Simulation summary

When InGaTe₂ (P3m1) is calculated with HSEsol, the computed min. direct gap is 0.820 eV. When Cu₂ScAlS₄ (I4̄2m) is calculated with DFT-PBEsol, the lowest zone-center optical phonon frequency (negative if imaginary) is 66.54 cm⁻¹, the direction-averaged optical dielectric constant is 7.851 and the direction-averaged n(0) is 2.802. We ran DFT (r2SCAN) on Li₃Ag₂HgAt₆ (P31m) (keeping the Li₃Ag₂AuAt₆ lattice) and found that its computed E_gap is 0.00 eV. When AgMnInTe₃ (P1) (under biaxial strain of -1.5% in the (100) plane) is calculated with DFT (r2SCAN), the a is 4.589 Å, the lattice parameter b is 6.348 Å, the lattice constant c is 7.738 Å, the density is 5.577 g/cc, the average nearest-neighbor distance is 2.728 Å and the shortest Ag–X distance (X in the first shell) is 2.760 Å. When MgW₄AlC₂ (P6̄m2) is calculated with DFT-PBEsol, the B_0 is 193 GPa. When ScGeTe (P4/nmm) is calculated with PET-MAD-S 1.6 (machine-learned potential), the B_0 is 66 GPa. When Cd₂HgSTe₂ (Imm2) is calculated with hybrid DFT (HSE06), the E_form is -0.47 eV per atom. We ran DFT-PBEsol on MgCdSSe (P3m1) and found that its m_e* is 0.16 mₑ.